compound & symmetry & functional & heat of formation [eV per atom] \\
\hline
tetragonal Mg$_{2}$SnSiP$_{4}$ & No. 82 & r2SCAN+rVV10 & -0.46 \\
Sr6Zn3Ga2Ge2Se16 & I213 & r2SCAN+rVV10 & -1.34 \\
monoclinic TaIr$_{4}$Ge & No. 11 & r²SCAN & -0.52 \\
trigonal Y$_{4}$O$_{4}$NI & No. 164 & r2SCAN+rVV10 & -3.15 \\
orthorhombic Sc$_{3}$SbTe$_{2}$ & No. 71 & r2SCAN+rVV10 & -1.27 \\
orthorhombic Lu$_{2}$MnSi$_{4}$ & No. 38 & r²SCAN & -0.49 \\
orthorhombic Ti$_{2}$SbN & No. 63 & r²SCAN & -1.17 \\
Sr2GaAl & R3m & r²SCAN & -0.38 \\